DFT results

fluorinated monoclinic ZrO2(001), with 7.5 bridging F per nm², recoil ejection of O from the surface, kick along the outward normal to the O atom, which has 2 O-Zr bonds to the surface and lies 0.22 Å below the highest atom, 1.07 nm² cell at 0 K, one trajectory after a recoil of 10.43 eV | r2SCAN molecular dynamics | magnetic moment within the O's atomic spheres (at 65.07 fs) 1.35 μB
fluorinated monoclinic HfO2(001), with 7.6 bridging F per nm², recoil ejection of O from the surface, kick along the outward normal to the O atom, which has 3 O-Hf bonds to the surface and lies 1.71 Å below the highest atom, 1.06 nm² cell at 0 K, one trajectory after a recoil of 12.16 eV | r2SCAN molecular dynamics | magnetic moment within the O's atomic spheres (at 45.47 fs) 1.21 μB | magnetic moment within the O's atomic spheres (at 58.73 fs) 1.33 μB | magnetic moment within the O's atomic spheres (at 74.39 fs) 1.40 μB
fluorinated α-Al2O3(0001), with 15.3 bridging F per nm², recoil ejection of O from the surface, kick along the outward normal to the O atom, which has 4 O-Al bonds to the surface and lies 2.07 Å below the highest atom, 1.37 nm² cell at 0 K, one trajectory after a recoil of 23.24 eV | r2SCAN molecular dynamics | magnetic moment within the O's atomic spheres (at 58.33 fs) 1.43 μB | magnetic moment within the O's atomic spheres (at 73.47 fs) 1.45 μB | magnetic moment within the O's atomic spheres (at 91.91 fs) 1.52 μB | magnetic moment within the O's atomic spheres (at 106.66 fs) 1.56 μB
(110) surface of tungsten, initially bare, with 7.1 oxygen atoms added per square nanometer, recoil ejection of O from the surface, kick along the outward normal to the O atom, which has 3 O-W bonds to the surface and is outermost, 0.85 nm² cell at 0 K, one trajectory after a recoil of 7.773 eV | r2SCAN molecular dynamics | magnetic moment within the O's atomic spheres (at 5.77 fs) 0.00 μB | magnetic moment within the O's atomic spheres (at 12.93 fs) 0.00 μB | magnetic moment within the O's atomic spheres (at 23.18 fs) 1.07 μB | magnetic moment within the O's atomic spheres (at 34.53 fs) 1.26 μB | magnetic moment within the O's atomic spheres (at 51.78 fs) 1.39 μB
bare anatase TiO2(101), recoil ejection of O from the surface, kick along the outward normal to the O atom, which has 3 O-Ti bonds to the surface and lies 0.64 Å below the highest atom, 1.16 nm² cell at 0 K, one trajectory after a recoil of 10.32 eV | r2SCAN molecular dynamics | magnetic moment within the O's atomic spheres (at 59.15 fs) 1.37 μB